compound	case	functional	remark	highest optical phonon frequency at Γ [cm-1]
B1 ScSe	+1.5% equibiaxial strain in (110)	SevenNet-l3i5 (machine-learned potential)	without LO-TO splitting	232